Calculated properties

When MgCo$_2$ in No. 227 is calculated with SCAN+rVV10, the density of states within about 0.2 eV of the Fermi energy is 0.804 states/eV per atom, the spin polarization ratio near the Fermi energy is -61.36 % and the maximum site-projected spin moment is 1.727 Bohr magnetons.
We ran r2SCAN meta-GGA on Pd$_5$NiGe$_4$ in No. 6 (+1.5% strain along [100], no Poisson relaxation) and found that its density of states within about 0.2 eV of the Fermi energy is 0.198 states/eV per atom, its energy difference ΔE with respect to the unstrained lattice is 2.039 meV atom⁻¹ and its uniaxial stress (tension positive) is 2.662 GPa.
When Lu$_4$AsSb$_2$Bi in No. 10 is calculated with MS-B86bl, the density of states within about 0.2 eV of the Fermi energy is 0.140 states/eV per atom.
When CsCl-type InTe (1.5 GPa) is calculated with HSE06 hybrid DFT, the density of states within about 0.2 eV of the Fermi energy is 0.422 states/eV per atom and the mean Fermi velocity ⟨v$_F$⟩ is 9.712 10⁵ m/s.
We ran r2SCAN meta-GGA on VFeCoNi in No. 47 (remark: doubtful) and found that its density of states within about 0.2 eV of the Fermi energy is 0.438 states/eV per atom, its mean Fermi velocity ⟨v$_F$⟩ is 3.473 10⁵ m/s, its spin polarization ratio near the Fermi energy is -87.95 %, its modulus of rigidity (Hill average) is 110.6 GPa, its isotropic Young's modulus in the Voigt–Reuss–Hill (VRH) scheme is 276.2 GPa and its maximum site-projected spin moment is 2.531 Bohr magnetons.
We ran DFT-LDA on La$_2$Pt$_3$Hg$_3$ in No. 38 and found that its density of states within about 0.2 eV of the Fermi energy is 0.516 states/eV per atom.
When LuPd$_5$Al$_2$ in No. 139 is calculated with HSE06 hybrid DFT, the density of states within about 0.2 eV of the Fermi energy is 0.202 states/eV per atom.
When TaNbW2C3 in R3m is calculated with r2SCAN meta-GGA, the density of states within about 0.2 eV of the Fermi energy is 0.424 states/eV per atom.
We ran DFT (PBEsol) on ScNi5 in P6/mmm and found that its density of states within about 0.2 eV of the Fermi energy is 1.052 states/eV per atom, its spin polarization ratio near the Fermi energy is -16.73 % and its maximum site-projected spin moment is 0.310 Bohr magnetons.
We ran DFT (PBEsol) on RuPdNi$_2$B$_2$ in No. 42 (-2.4% biaxial (010) strain at constant perpendicular cell length) (remark: doubtful: the average over energy may be far from the value at the Fermi level itself, and can even change the other way) and found that its density of states within about 0.2 eV of the Fermi energy is 0.428 states/eV per atom.
When NaCu2LaSb2 in P-3m1 is calculated with PBEsol+D3(BJ), the density of states within about 0.2 eV of the Fermi energy is 0.141 states/eV per atom.
We ran MVS on Nb$_2$Co$_3$Cu in No. 166 (ε$_{biax}$ = +1% in the (10-10) plane) and found that its density of states within about 0.2 eV of the Fermi energy is 1.371 states/eV per atom.
When FePd$_2$Ni in No. 10 (4 GPa) is calculated with MN15-L, the density of states within about 0.2 eV of the Fermi energy is 0.763 states/eV per atom, the mean Fermi velocity ⟨v$_F$⟩ is 3.746 10⁵ m/s, the spin polarization ratio near the Fermi energy is -67.97 % and the maximum site-projected spin moment is 3.418 Bohr magnetons.
We ran mBEEF on Mn$_3$Pd$_4$In in No. 139 (remark: not the ground state) and found that its density of states within about 0.2 eV of the Fermi energy is 0.327 states/eV per atom, its spin polarization ratio near the Fermi energy is -13.12 % and its maximum site-projected spin moment is 4.224 Bohr magnetons.
We ran LAK on Y$_2$ZrO$_3$ in No. 164 and found that its density of states within about 0.2 eV of the Fermi energy is 0.378 states/eV per atom.
We ran rMS-RPBEl on MoNi$_2$Zn in No. 123 and found that its density of states within about 0.2 eV of the Fermi energy is 0.684 states/eV per atom and its mean Fermi velocity ⟨v$_F$⟩ is 3.771 10⁵ m/s.